DFT results

Ti5TaC3 in P-3m1, trigonal by r2SCAN (remark: the magnetic order is undecided) → maximum on-site magnetic moment 0.06 μB, magnetization 0.04 T, abs((N_↑ − N_↓)/(N_↑ + N_↓)) at E_F 29 %, energy by which FM order is favored over the best competing order 2 meV per magnetic atom
CuHgInTe3 in C222, orthorhombic by r²SCAN+rVV10 → net magnetic moment μ 0.00 μ_B/atom
ordered Ta0.5Nb0.5O2 in I41, tetragonal by r2SCAN → shear modulus of elasticity 92 GPa, modulus of elasticity in tension 244 GPa
LiMg2GaS4 in I-42m, tetragonal by r²SCAN+rVV10 → ρ 2.48 g/cm3, ΔE vs. competing phases 34 meV/atom, crystal binding energy relative to isolated atoms 3.98 eV/atom